Within PBEsol ΔSCF on r2SCAN geometries, the complex formed by a substitutional P dopant and a substitutional Si dopant in diamond-cubic germanium [Fd-3m, cubic] (at the measured lattice, charge +1, atom: P with 1 Si at 2.35 Å and 3 Ge at 2.43 Å, part of the defect) (remark: such values missed their lab check, which had only other elements; one k-point can split like atoms by about 0.3 eV; less sure, as charge may have moved towards the hole) is found to have a P 2p XPS chemical shift vs. P on the Ge site (q = +1) of 0.04 eV.

Within PBEsol ΔSCF on r2SCAN geometries, the complex formed by P at the C position and a C interstitial in 4H-silicon carbide [P6_3mc, hexagonal] (4H polytype, charge -1, on the C site with 4 Si at 1.88 to 1.90 Å, atom: P with 4 Si at 2.12 to 2.16 Å, part of the defect) (remark: such values missed their lab check, which had only other elements) is found to have a P 2p XPS chemical shift vs. P on the Si site (q = +1) of -3.87 eV.

Within r2SCAN ΔSCF, the complex formed by P at the N position and interstitial F in wurtzite gallium(III) nitride [P6_3mc, hexagonal] (charge +3, atom: P with 2 N at 1.71 to 1.79 Å and 3 Ga at 2.15 to 2.59 Å, part of the defect) (remark: such values missed their lab check, which had only other elements) is found to have a P 2p XPS chemical shift vs. P on the Ga site (q = +2) of -2.68 eV, an initial-state contribution to the P 2p core-level shift relative to substitutional P on the Ga site in charge state +2 of -2.36 eV and a core-hole screening contribution to the P 2p binding-energy shift with respect to substitutional P_Ga with charge +2 of -0.32 eV.

Within HSE06 ΔSCF on r2SCAN geometries, O on P's site in zinc-blende GaP [F-43m] (charge +1, atom: P with 4 Ga at 2.30 to 2.39 Å, 4.2 Å from the defect) (remark: such values missed their lab check, which had only other elements) is found to have a P 2p XPS chemical shift relative to the defect-free host of 0.46 eV.

Within r2SCAN ΔSCF, C at the P position in zinc-blende indium(III) phosphide [F-43m, cubic] (charge -1, atom: P with 4 In at 2.55 to 2.61 Å, 4.1 Å from the defect) (remark: such values missed their lab check, which had only other elements; one k-point can split like atoms by about 0.3 eV) is found to have a P 2p XPS chemical shift relative to the defect-free host of -0.30 eV, a P 2p initial-state CLS vs. defect-free bulk of -0.28 eV and a screening contribution to the P 2p binding-energy shift with respect to the pristine crystal of -0.02 eV.

A P atom (bonded to 4 In at 2.55 to 2.56 Å; 8.0 Å into the InP from the interface) in a stack of Al2O3/In-terminated InP(001) was studied in HSE06 ΔSCF (remark: atoms' shifts narrowly missed their lab check; one small model of the interface), where its P 2p XPS peak shift toward higher binding energy from the average position inside the InP equals 0.01 eV.

The complex formed by Mg at the Si position and P at the Si position in quartz (silicon dioxide) [P3_221, trigonal] (charge -1, atom: P with 4 O at 1.47 to 1.56 Å, part of the defect) was studied in HSE06 ΔSCF on r2SCAN geometries (remark: such values missed their lab check, which had only other elements), where its P 2p XPS chemical shift vs. P on the Si site (q = +1) equals -2.54 eV.

Within r2SCAN ΔSCF, the complex formed by C at the Si position and P at the Si position in beta-silicon nitride (charge +1, atom: P with 4 N at 1.55 to 1.69 Å, part of the defect) (remark: such values missed their lab check, which had only other elements) is found to have a P 2p XPS chemical shift vs. P on the Si site (q = +1) of -1.06 eV, an initial-state contribution to the P 2p core-level shift relative to substitutional P on the Si site in charge state +1 of -1.08 eV and a core-hole screening contribution to the P 2p binding-energy shift with respect to substitutional P_Si with charge +1 of 0.02 eV.